Simulation summary

Calculations on KGe2V3O9 (P63/mmc) with r2SCAN+U yield an average volume per atom of 13.7 Å³ per atom. Calculations on MgZnSnO4 (Imma, orthorhombic) with DFT (r2SCAN) yield an average volume per atom of 11.5 Å³ per atom. Calculations on BiScTe3 (R3m, rhombohedral) with HSE06+D3 yield an average volume per atom of 29.9 Å³ per atom. With DFT (r2SCAN), we obtain for Ag3In2 (P-3m1, trigonal) an average volume per atom of 21.1 Å³ per atom. With DFT (r2SCAN), we obtain for Cd4ZnSe5 (R3m, rhombohedral) an average volume per atom of 27.6 Å³ per atom. With r2SCAN+U, we obtain for Cu2WO5 (C2/m, monoclinic) an average volume per atom of 13.5 Å³ per atom. Calculations on ReIr3 (P63/mmc, hexagonal) with DFT (r2SCAN) yield an average volume per atom of 14.2 Å³ per atom. Calculations on Zr3Al3C (Fd-3m, cubic) with DFT (r2SCAN) yield an average volume per atom of 17.0 Å³ per atom.